Computed values

SnPb3 (space group Pm-3m); LAK (remark: doubtful); mixing energy relative to Pb and Sn in the Fm3̄m structure: -4.554 meV atom⁻¹; transverse elastic wave velocity in the polycrystal: 0.981 km/s; Debye temperature from elastic constants: 102.0 K